Simulation summary

Formula, Space group, Case, Functional, Result, experiment
Tl6UO12, R-3, -, r2SCAN meta-GGA, ΔE_f -1.29 eV per atom, -
(101) F2 O4 Ta1 V2 surface, P4_2/mnm, -, r2SCAN meta-GGA, γ_surf 1.05 J m-2, -
(10-11) As3 N1 Nb4 surface, P6_3/mmc, -, r2SCAN meta-GGA, γ_surf 1.86 J m-2, -
rocksalt HfN, Fm-3m, -, isotropic Eliashberg theory in r2SCAN, superconducting T_c within the isotropic approximation to Eliashberg theory 13.1 K, superconducting temperature 8.8 K (B1 (NaCl))
magnesium vanadium oxide (MgVO2), P4/mmm, -, r2SCAN+U, K_0 177 GPa, -
zinc gallium oxide (ZnGa5O8), F-43m, -, r2SCAN meta-GGA, ΔE_f -1.90 eV per atom, -
copper cadmium gallium telluride (CuCd2GaTe4), I-42m, temperature: 300, "Boltzmann equation in PET-MAD, on a structure that the potential relaxed and DFT didn't", "MLIP-BTE ⟨κ_lat⟩ at room temperature 4.87 W/mK; largest principal value of the lattice thermal conductivity tensor at room temperature (machine learning interatomic potential, phonon BTE) 5.03 W/mK; phonon thermal conductivity κ_ph in the direction where it is lowest, from the Boltzmann equation with an ML potential at room temperature 4.55 W/mK; κ_L,max/κ_L,min at room temperature (MLIP, BTE) 1.10; average lattice thermal conductivity without isotope scattering at room temperature from the Boltzmann transport equation with a machine-learned interatomic potential 4.94 W/mK; avg. phonon linewidth/frequency (300 K, BTE, ML potential) 1.58 %", -
copper telluride (CuTe), P4/nmm, -, r2SCAN+D4, magnetization M 0.00 Bohr magnetons per atom, -
B5 Lu3 O12, Pmna, -, HSE06 hybrid DFT, computed lowest direct bandgap 7.24 eV; computed band gap with SOC 7.17 eV, -
sodium lead nickel oxide (Na2PbNiO4), P2/m, temperature: 300, r2SCAN+U, "four-phonon scattering fraction for heat-carrying modes at room temperature from the Boltzmann transport equation with r2SCAN+U 6.5 %; phonon mean free path at 50% cumulative lattice thermal conductivity at room temperature (BTE, r2SCAN+U) 20.8 nm", -
Cu-Ag-Zn compound Cu3AgZn4, I4/mmm, -, r2SCAN meta-GGA, ΔE_f -0.07 eV per atom, -
pyrite PtN2, -, "temperature: 600, bands: hse06, doping: 21", "Boltzmann transport at a constant relaxation time (r2SCAN's bands fitted to HSE06's, with spin-orbit coupling)", "thermopower at 600 K for hole doping of 10²¹ cm⁻³ within the constant scattering time approximation 109 μV/K; hole conductivity effective mass at p = 10²¹ cm⁻³ and 600 K 0.42 mₑ; Fermi surface complexity factor at a hole concentration of 10²¹ cm⁻³ and 600 K 10.5; peak thermoelectric power factor (PF) for holes at 600 K with a constant relaxation time of 10 fs 80.4 μW/(cm K²); p-type PF_max (best axis, 600 K, τ = 10 fs) 80.4 μW/(cm K²); best-to-worst-axis S²σ ratio at 600 K, at the hole concentration that maximizes the best-axis S²σ 1.0", -